Computed values

Compound; Space group; Case; Method; Remark; Result
amorphous InGaO_x (In/Ga = 1/5); -; "O atom (bonded to 1 In and 3 Ga; 3.54 Å from the defect) at an O vacancy (charge +2; the missing O was bonded to 3 Ga; nearest metals Ga at 2.0 Å, Ga at 2.0 Å, Ga at 2.3 Å, Ga at 2.8 Å and Ga at 3.0 Å)"; HSE06 on r²SCAN geometries; "such values missed their lab check; a learned potential made the glass"; quadrupole coupling C_Q of ¹⁷O 2.91 MHz
reaction ZrI₄* + AlCl₃* → AlCl₃I* + ZrI₃* on D0₂₃-structured ZrAl₃(110) with Al termination; -; -; harmonic transition-state theory on rev-vdW-DF2; this method missed its lab check on barriers; "log10 of the forward rate constant in s⁻¹ (200 °C, per site at unit coverages) -7.6; log10 of the forward rate constant in s⁻¹ (300 °C, per site at unit coverages) -4.2; log10 of the forward rate constant in s⁻¹ (400 °C, per site at unit coverages) -1.7; log10 of the backward rate constant in s⁻¹ (300 °C, per site at unit coverages) 6.0"
a-InGaZnO (In:Ga:Zn = 3:2:1); -; "O atom (bonded to 3 In and 1 Ga; 3.69 Å from the defect) at interstitial H (charge -1; as H on metal; nearest metals Zn at 1.8 Å, In at 1.9 Å, Ga at 2.6 Å, Ga at 3.0 Å and In at 3.0 Å)"; LAK on r²SCAN geometries; "such values missed their lab check; a learned potential made the glass; usually not the lowest form at this charge"; quadrupole coupling C_Q of ¹⁷O -3.56 MHz
zinc-blende InP; -; rhodium at the indium position, spin state with total moment 1 μB for defect charge +1 and 2 μB for defect charge 0; HSE; the spin is unsure; "transition level above valence band (+1/0) 0.50 eV; transition level below conduction band (+1/0) 0.85 eV"
W(001)/o-Hf₀.₅Zr₀.₅O₂/W(001) capacitor; -; "O atom (bonded to 1 Hf at 2.06 Å, 2 Zr at 2.20 to 2.21 Å and 1 La at 2.59 Å; bonded to the added La; 3.7 Å into the orthorhombic Hf0.5Zr0.5O2 from the electrode's outer plane that the polarization points towards) at La on Hf's site (2.4 Å into the orthorhombic Hf0.5Zr0.5O2 from the electrode's outer plane that the polarization points towards) in a stack"; r²SCAN ΔSCF; "atoms' shifts narrowly missed their lab check; one small model of the interface; the shift's zero is unsure by a few tenths of an eV"; core-level O 1s binding-energy shift (relative to the mean line 3 to 5.5 Å from the metal in the orthorhombic Hf0.5Zr0.5O2 without the defect) -0.12 eV
amorphous Ga-Zn oxide (Ga:Zn = 5:1); -; "O atom (bonded to 3 Ga and 1 Zn; to 2 Ga and 1 Zn without the defect; 3.58 Å from the defect) at interstitial H (charge -1; as a hydroxyl; nearest metals Ga at 2.5 Å, Zn at 2.5 Å, Ga at 2.6 Å, Ga at 2.7 Å and Ga at 2.9 Å)"; r²SCAN; "such values missed their lab check; a learned potential made the glass; metals trap two of the electrons"; "quadrupole coupling C_Q of ¹⁷O 2.74 MHz; field-gradient asymmetry η 0.71"
α-cristobalite SiO₂(101) surface with 4.9 single silanol groups/nm²; -; "reaction O-InMe2* + N2O → O-InMe(OMe)* + N2 (oxidant's insertion; following O-H* + InMe3 → O-InMe2* + CH4; the grafted In is bonded to one O and one OH of the surface), in-plane supercell area of 1.63 nm²"; RPBE//r²SCAN+rVV10; not checked against measurements; "adsorption energy before reaction (negative if bound) 0.15 eV; reaction energy (from the separated reactants to the separated products) -2.30 eV; reaction energy (from the separated reactants to the adsorbed products, before desorption) -2.26 eV; desorption energy of the gaseous product -0.04 eV"
Al replacing Ni at a (111) twin boundary in NiSi (MnP-type); -; solute coverage 0.88 atoms/nm²; r²SCAN; -; "shortest Al-Ni distance 2.45 Å; shortest Al-Si distance 2.50 Å; expansion normal to the boundary, relative to the clean one 0.04 Å"
Ge–O bond-breaking reaction in aqueous OH⁻ etching of SiGe oxide, modeled by the Ge(OH)F₂-OSiH₃ cluster; -; 3 additional explicit H₂O, etchant at 1 mol L⁻¹, associative reaction path; r²SCAN-D4/SMD//B3LYP-D4; this method missed its lab check; "Gibbs energy barrier at 25 °C (largest rise from the reactants or any minimum reached first) 41.8 kJ/mol; log10 of the Eyring rate per bond in s⁻¹ (25 °C, 1 mol/L of etchant) 5.5"
B_1 on W(100); -; -; r²SCAN+rVV10; "not checked against measurements; the program warned about an electronic state; the slab's magnetism may be an artefact"; adsorption energy from the free atom (negative if bound) -7.967 eV
PtSi; Pnma; MnP-type structure, axes b < a < c, in shear on (010) along [001], other stresses relaxed; GGA-PBEsol; "not checked against measurements; in r2SCAN the structure is unstable, or nearly so, even before it's strained; earlier instabilities weren't tested"; engineering shear strain at the peak stress 16.2 %
silicon vacancy (V_Si) in the vicinity of the Si(111)-Si₃N₄ interface; -; site with 4 bonded Si neighbours, 4.6 Å into Si from interface 1; HISS; "one site in one model; one charge is only metastable; a nearby site is lower; a lower state of another sort isn't counted; not converged with the cell's size; the same calculation in HSE06 missed its lab check"; transition level above valence band of Si (-1/-2) 1.66 eV
diamond-cubic Ge; -; substitutional cobalt, neutral charge state, 1 unpaired electron, defect concentration 1 × 10²⁰ cm⁻³; r²SCAN + T-matrix and Boltzmann transport; "this method missed its lab check; leaves out scattering by the defect's spin or reorientation"; "lattice thermal conductivity at 200 K 46.4 W/(m K); lattice thermal conductivity at 400 K 27.1 W/(m K); lattice thermal conductivity at 600 K 19.4 W/(m K)"
3C-SiC; #216; platinum at the silicon position, 3C polytype, charge +1, spin 1/2, about C1 symmetry, nucleus: Si with 4 C at 1.88 Å, 3.15 Å from the atom with the most spin; DD-PBE0 on HSE06 geometries; the isotropic part lacks core polarization; "isotropic ²⁹Si hyperfine coupling a -12.2 MHz; axial ²⁹Si hyperfine coupling b (A∥ = a + 2b) -1.42 MHz"
reaction IrCp(CO)2* → IrCp(CO)* + CO* on Ir(111) precovered with 1.2 (Cp) per nm²; -; in-plane cell area 1.61 nm²; r²SCAN+rVV10//rev-vdW-DF2; "the same calculation in rev-vdW-DF2 missed its lab check on clean surfaces' barriers; an adsorbate's ring lies on the surface, and has nearly left its metal"; activation barrier from the adsorbed reactant 0.41 eV
Mo; Im-3m; randomly placed Ni atoms on Mo sites, 12.0 per 100 lattice sites; r²SCAN on PBEsol geometries; -; density of states at the Fermi level 0.74 states/(eV atom)